Calculations on the initial uptake of tetrakis(ethylmethylamido)hafnium with no inhibitor on bare Mo(110) as against amorphous SiO2 with 4.1 × 10¹⁴ OH/cm² (p_precursor = 10 Pa) with transition-state theory on rev-vdW-DF2//r²SCAN+rVV10 (no better than guessing on published processes) (remark: this method missed its lab check on sticking probabilities; first steps on ideal surfaces, not a film's selectivity; one patch of a glass that a learned potential made; the slab has a lower form; this approach missed its lab check on selectivity; uptake on Mo(110) may be too high; uptake on SiO2 may be too high) yield a log10 of the uptake rate ratio of Mo(110) to SiO2 at 150 °C of 0.0, a log10 of the uptake rate ratio of Mo(110) to SiO2 at 250 °C of 0.0 and a log10 of the uptake rate ratio of Mo(110) to SiO2 at 350 °C of 0.0.